formula, case, theory, remark, (+3/+1) charge transition level above the VBM of β-Ga2O3 [eV]
H-decorated V_O near the interface between amorphous SiO2 and the (-201) face of β-Ga2O3, "β-Ga2O3, 1.0 Å from interface 1", HSE06 hybrid DFT, one site in one model; the passivant doesn't stay bonded at the defect; a nearby site is lower; a lower state of another sort isn't counted; includes a wider rearrangement of the stack; its depth differs with its charge; this method missed its lab check, 2.40